Computed values

Calculations on hexagonal HfPdBi [P-62m] with r²SCAN yield a theoretical energy band gap of 0.00 eV.
Calculations on tetragonal Cu2AuIn [P4/mmm] with AM05 yield a ΔHf of -0.07 eV per atom.
Calculations on rhombohedral MgCd6Te7 [R3m] with PBEsol yield a mh* (harmonic average over directions) of 0.186 m_0.
With PBEsol, we obtain for triclinic manganese(II) hexafluorotitanate [P-1] (biaxial ε∥ = -2%, (010) plane) a distance from titanium to the furthest atom in its first coordination sphere of 1.876 Å and an out-of-plane strain ε⊥ for the (010) orientation of -0.921 %.
With r²SCAN, we obtain for tetragonal ZrNi2Ge3 [I4/mmm] a unit-cell parameter a of 3.917 Å, a lattice parameter c of 23.89 Å, a theoretical density of 7.727 g/cm3 and a ⟨dNN⟩ of 2.398 Å.
With r²SCAN, we obtain for Pb7STe6 [C2/m] (+1% biaxial strain in the (001) plane, other dimensions held) a theoretical Eg^dir of 0.982 eV.
With r²SCAN, we obtain for tetragonal PtNi2CuTi4 [P4mm] a theoretical energy band gap of 0.00 eV.
Calculations on cubic Rb2SeI6 [Fm-3m] with LDA (remark: doubtful) yield a mh* (harmonic average over directions) of 0.809 m_0.
Calculations on rhombohedral CoMn2VO6 [R3] with optB86b-vdW (remark: doubtful) yield a net magnetization of 0.00 Bohr magnetons per atom.
With PBEsol+SOC, we obtain for UAgCu4 [F-43m] (remark: not the ground state) a net magnetization of 0.18 Bohr magnetons per atom.
Calculations on CaScMg4Cu4 [P-1] with HSE06 yield a ΔHf of -0.06 eV per atom.
Calculations on Mg2PbZnTe4 [Pm] with PBEsol yield a ΔHf of -0.50 eV per atom.
With r²SCAN, we obtain for cubic Rb2NaZnF6 [Fm-3m] a ΔHf of -2.64 eV per atom.
Calculations on PdHF6 [C2/m] (+0.75% biaxial strain in the (001) plane) with r2SCAN+D3(BJ) yield a unit-cell parameter a of 4.984 Å, a cell length b of 8.255 Å, a lattice parameter c of 5.128 Å, a theoretical density of 3.942 g/cm3, a ⟨dNN⟩ of 1.596 Å and a minimum first-shell coordination distance d_min of Pd of 1.866 Å.
Calculations on orthorhombic BaPb4Se5 [Immm] with HSE06 yield a volume per atom of 30.7 Å3/atom.
Calculations on orthorhombic Mg3NiO4 [Cmmm] with r²SCAN yield a net magnetization of 0.00 Bohr magnetons per atom.
With PBEsol, we obtain for orthorhombic Sr3Au6Zn3AlGa2 [F222] (biaxial ε∥ = -1%, (010) plane) a mean density of states in a window of roughly ±0.4 eV centred on EF of 0.456 states/eV per atom, a strain energy Es of 0.648 meV/atom and an average in-plane stress (tensile positive) of -0.485 GPa.
Calculations on tetragonal magnesium boronitride [P4/mmm] with PBEsol yield an elastic stiffness constant C33 of 269.0 GPa, an elastic stiffness constant C44 of 21.44 GPa, a ν (Hill average) of 0.313, an aggregate compressional wave velocity VP of 8.228 km/s, a speed of sound (shear waves, polycrystal) of 4.293 km/s and a θD from elastic constants of 650.1 K.
Calculations on hexagonal MgYCu2 [P63/mmc] with SevenNet-0 (machine-learned potential) yield an elastic stiffness constant C44 of 31.08 GPa, a ν (Hill average) of 0.339, an aggregate compressional wave velocity VP of 4.590 km/s, a speed of sound (shear waves, polycrystal) of 2.263 km/s and a θD from elastic constants of 284.1 K.
With CHGNet 0.3.0 (machine-learned potential), we obtain for orthorhombic iridium(IV) fluoride [Fdd2] (at a pressure of 5 GPa) a volume per atom of 11.9 Å3/atom.
Calculations on orthorhombic magnesium gallium oxide [Cmce] with HSE06 yield a theoretical Eg^dir of 3.807 eV.
With r2SCAN+D3(BJ), we obtain for rhombohedral PN9 [R-3] a me* of 1.96 m_0.
With PET-OMAD-S+D3(BJ) (machine-learned potential), we obtain for monoclinic Mg2ZnHgSSe3 [Pm] a volume per atom of 24.1 Å3/atom.
Calculations on Pt4NiGa [Cmmm] (no spin) with r²SCAN (remark: doubtful: it includes the strain energy of another functional's geometry) yield a relative energy E_rel (FM-initialized state taken as zero) of 120.5 meV per Ni atom.